DFT results

| Compound | Space group | Case | Functional | Electron affinity (EA) [eV] |
|---|---|---|---|---|
| AgYSe2(0 0 1) slab | P-42_1m | 4.3 Å film | HSEsol | 3.34 |
| NaAlF4 | Cmcm | (110) surface, 3.5 Å film | r²SCAN | 1.61 |